Simulation summary

a-Si0.195B0.585C0.22:H (18 at.% H, mass density 1.914 g cm⁻³) by r2SCAN with HSE06's shift (remark: a learned potential made the glass; this method failed a lab check: refractive index) => n (λ = 633 nm) 2.933
a-Sn-In-O (cation ratio Sn:In = 51:49) by r2SCAN with HSE06's shift (remark: a learned potential made the glass) => n (λ = 633 nm) 2.105
amorphous Zn66Ga34 oxide by r2SCAN with HSE06's shift (remark: a learned potential made the glass) => n (λ = 633 nm) 1.970
amorphous Ga59Sn41 oxide by r2SCAN with HSE06's shift (remark: a learned potential made the glass) => n (λ = 633 nm) 1.992
a-SiCN (atomic ratio Si:C:N = 60:22:18, mass density 2.381 g cm⁻³) by r2SCAN with HSE06's shift (remark: a learned potential made the glass; this method failed a lab check: refractive index) => n (λ = 633 nm) 3.178
a-ZnSnAlGaOx (Zn:Sn:Al:Ga = 40:31:19:10) by r2SCAN with HSE06's shift (remark: a learned potential made the glass) => n (λ = 633 nm) 1.946
a-B0.9N0.1:H (30 at.% H, mass density 1.746 g cm⁻³) by r2SCAN with HSE06's shift (remark: a learned potential made the glass; this method failed a lab check: refractive index) => n (λ = 633 nm) 2.515
a-SnZnGeOx (Sn:Zn:Ge = 52:28:20) by r2SCAN with HSE06's shift (remark: a learned potential made the glass) => n (λ = 633 nm) 2.005
amorphous indium hafnium oxide (Hf/(In+Hf) = 0.05) by r2SCAN with HSE06's shift (remark: a learned potential made the glass) => n (λ = 633 nm) 2.143
amorphous Sn69In23Al8 oxide by r2SCAN with HSE06's shift (remark: a learned potential made the glass) => n (λ = 633 nm) 2.068
a-B–N (59 at.% B and 41 at.% N, mass density 3.486 g cm⁻³) by r2SCAN with HSE06's shift (remark: a learned potential made the glass; this method failed a lab check: refractive index) => n (λ = 633 nm) 2.631
amorphous B54N46 at 2.151 g/cm³ by r2SCAN with HSE06's shift (remark: a learned potential made the glass; this method failed a lab check: refractive index) => n (λ = 633 nm) 2.083
a-SiC (atomic ratio Si:C = 46:54, mass density 2.598 g cm⁻³) by r2SCAN with HSE06's shift (remark: a learned potential made the glass; this method failed a lab check: refractive index) => n (λ = 633 nm) 2.907
a-In-Zn-Ga-O (cation ratio In:Zn:Ga = 58:37:5) by r2SCAN with HSE06's shift (remark: a learned potential made the glass) => n (λ = 633 nm) 2.139
a-In-Sn-Ga-O (cation ratio In:Sn:Ga = 51:36:13) by r2SCAN with HSE06's shift (remark: a learned potential made the glass) => n (λ = 633 nm) 2.075
a-AlZnSiOx (Al:Zn:Si = 39:37:24) by r2SCAN with HSE06's shift (remark: a learned potential made the glass) => n (λ = 633 nm) 1.694